First-principles data

the reactant complex of the gas-phase oxidative addition Ru(CO)4 + HI → RuHI(CO)4, singlet
functional: ωB97X-D3(BJ)
I-H distance (bond that the reaction breaks): 1.62 Å
I-H Mayer bond order (bond that the reaction breaks): 0.94
Ru-I distance (bond that the reaction forms): 2.70 Å
Ru-I Mayer bond order (bond that the reaction forms): 0.62
Ru-H distance (bond that the reaction forms): 3.50 Å
Ru-H Mayer bond order (bond that the reaction forms): 0.00

intermediate in the gas-phase oxidative addition of HI to Ni(PF3)3 to give NiHI(PF3)3, total spin 0, having both the existing and the new bonds
functional: ωB97X-D3(BJ)
I-H distance (bond that the reaction breaks): 1.89 Å
I-H Mayer bond order (bond that the reaction breaks): 0.44
Ni-I distance (bond that the reaction forms): 2.54 Å
Ni-I Mayer bond order (bond that the reaction forms): 0.69
Ni-H distance (bond that the reaction forms): 1.53 Å
Ni-H Mayer bond order (bond that the reaction forms): 0.45

reactant complex (RC) of the oxidative addition RhCl(PF3)2(g) + HI(g) → RhHClI(PF3)2(g), singlet spin state
functional: ωB97X-D3(BJ)
I-H distance (bond that the reaction breaks): 1.62 Å
I-H Mayer bond order (bond that the reaction breaks): 0.94
Rh-I distance (bond that the reaction forms): 2.65 Å
Rh-I Mayer bond order (bond that the reaction forms): 0.53
Rh-H distance (bond that the reaction forms): 3.14 Å
Rh-H Mayer bond order (bond that the reaction forms): 0.00

gas-phase oxidative addition of HI to Ni(CO)3 to form NiHI(CO)3
functional: ωB97X-D3(BJ)
remark: the path may end in a higher isomer of the product
I-H distance (broken bond, in the product): 3.96 Å
I-H Mayer bond order (broken bond, in the product): 0.08
Ni-I distance (new bond in the product): 2.52 Å
Ni-I Mayer bond order (new bond in the product): 0.82
Ni-H distance (new bond in the product): 1.44 Å
Ni-H Mayer bond order (new bond in the product): 0.77

reactant complex of the gas-phase oxidative addition Ir(MeCp) + HI → IrH(MeCp)I, on the triplet surface
functional: ωB97X-D3(BJ)
I-H distance (bond that the reaction breaks): 1.62 Å
I-H Mayer bond order (bond that the reaction breaks): 0.93
Ir-I distance (bond that the reaction forms): 2.54 Å
Ir-I Mayer bond order (bond that the reaction forms): 0.73
Ir-H distance (bond that the reaction forms): 3.40 Å
Ir-H Mayer bond order (bond that the reaction forms): 0.03

gas-phase oxidative addition of HI to Co(CO)2(NO) to form CoHI(CO)2(NO)
functional: ωB97X-D3(BJ)
I-H distance (reacting bond in the second reactant): 1.61 Å
I-H Mayer bond order (reacting bond in the second reactant): 0.99
Hirshfeld charge on the I in the second reactant: -0.06 e

gas-phase oxidative addition of HI to RhCl(PF3)2 to form RhHClI(PF3)2
functional: ωB97X-D3(BJ)
I-H distance (broken bond, in the product): 3.17 Å
I-H Mayer bond order (broken bond, in the product): 0.02
Rh-I distance (new bond in the product): 2.59 Å
Rh-I Mayer bond order (new bond in the product): 0.92
Rh-H distance (new bond in the product): 1.50 Å
Rh-H Mayer bond order (new bond in the product): 0.91

the gas-phase oxidative addition Ir(acac)(CO)2 + HI → IrH(acac)I(CO)2, acac: acetylacetonate
functional: ωB97X-D3(BJ)
remark: the path may end in a higher isomer of the product
I-H distance (broken bond, in the product): 4.31 Å
I-H Mayer bond order (broken bond, in the product): 0.14
Ir-I distance (new bond in the product): 2.72 Å
Ir-I Mayer bond order (new bond in the product): 0.60
Ir-H distance (new bond in the product): 1.59 Å
Ir-H Mayer bond order (new bond in the product): 0.79

gas-phase oxidative addition MoCp2 + HI → MoHCp2I
functional: ωB97X-D3(BJ)
I-H distance (broken bond, in the product): 2.91 Å
I-H Mayer bond order (broken bond, in the product): 0.00
Mo-I distance (new bond in the product): 2.78 Å
Mo-I Mayer bond order (new bond in the product): 0.86
Mo-H distance (new bond in the product): 1.65 Å
Mo-H Mayer bond order (new bond in the product): 0.83

reactant complex of the gas-phase oxidative addition Ru(dmbd)(CO)2 + HI → RuH(dmbd)I(CO)2, singlet; dmbd: 2,3-dimethylbutadiene
functional: ωB97X-D3(BJ)
I-H distance (bond that the reaction breaks): 1.62 Å
I-H Mayer bond order (bond that the reaction breaks): 0.95
Ru-I distance (bond that the reaction forms): 2.68 Å
Ru-I Mayer bond order (bond that the reaction forms): 0.55
Ru-H distance (bond that the reaction forms): 3.48 Å
Ru-H Mayer bond order (bond that the reaction forms): 0.00

the transition state of the gas-phase oxidative addition PtCl2(CO) + HI → PtHCl2I(CO), singlet path
functional: ωB97X-D3(BJ)
I-H distance (breaking bond): 2.24 Å
I-H Mayer bond order (breaking bond): 0.31
Pt-I distance (forming bond): 2.55 Å
Pt-I Mayer bond order (forming bond): 0.81
Pt-H distance (forming bond): 1.56 Å
Pt-H Mayer bond order (forming bond): 0.72